With r²SCAN+rVV10, we obtain for CoPt3Ni3 (space group Imm2) a density of states within about 0.4 eV of the Fermi energy of 0.980 states/eV per atom, a spin polarisation of the electronic states near the Fermi level of -63.13 % and a maximum site-projected spin moment of 2.170 μB. Calculations on a (110)-oriented surface of tetragonal Ca1 Ir2 Zr1 (space group P4/mmm, #123) (11.4 Å film) with HSE06 yield a calculated energy band gap of 0.00 eV. Calculations on a neutral Sn vacancy (next to 1 Ge and 3 Sn) in Sn3Ge3Si2 (space group R3m) (32-atom cell) with r²SCAN yield a mean outward displacement of first-shell atoms from the defect site of -0.526 Å and a max. displacement of host atoms of 0.565 Å. With TM, we obtain for a neutral Ga vacancy (next to 8 Ga and 4 Sc) in tetragonal Co1 Ga10 Ni1 Sc2 (space group P4/mmm, #123) (28-atom cell, from the pure elements) (remark: doubtful: it includes the strain energy of another functional's geometry) a ΔE_f of 1.53 eV.